Task: estimate the r2SCAN molecular dynamics result for the recoil ejection of S from the surface of initially bare Mo(110), then modified (added S: 7.2 per nm²) (kick along the outward normal to the S atom, which has 4 S-Mo bonds to the surface and lies 0.01 Å below the highest atom, 0.84 nm² cell at 0 K, one trajectory after a recoil of 6.345 eV).
Answer: outward z-displacement of S at time 8.87 fs 0.53 angstrom, outward z-displacement of S at time 19.83 fs 1.05 angstrom, outward z-displacement of S at time 35.2 fs 1.58 angstrom, outward z-displacement of S at time 53.36 fs 2.01 angstrom and outward z-displacement of S at time 83.08 fs 2.54 angstrom